Task: estimate the r2SCAN result for O_i in an Mo(110)/a-Al2O3/Mo(110) stack (in the electrode, 3.3 Å from interface 1, 8.9×10¹³ cm⁻²) (remark: one site in one model).
Answer: length of the O atom's shortest bond, to Mo 1.97 Å and Bader charge of the O atom -1.29 e